Computed values

At the HISS level, Ti_Al point defect close to the interface of amorphous Al2O3 on amorphous InGaZnO4 (0.5 Å into the amorphous Al2O3 from interface 2, at a site bonded to 4 O) (remark: one site in one model; shallow levels aren't counted) shows a charge state stable throughout the band gap of amorphous InGaZnO4 of 1 e. At the HISS level, titanium on the gallium site with added hydrogen near the interface of a-HfO2 on a-InGaZnO4 (2.9 Å into the amorphous InGaZnO4 from interface 1) (remark: one site in one model; shallow levels aren't counted) shows a charge state stable throughout the band gap of amorphous InGaZnO4 of 2 e. According to HSE06, near-interfacial O_i defect in an a-SiO2/a-InGaZnO4 stack (6.2 Å into the amorphous SiO2 from interface 2, bonded to 1 O + 1 Si at charge 0) (remark: one site in one model; shallow levels aren't counted) has a charge state stable throughout the band gap of amorphous InGaZnO4 of 0.00 e.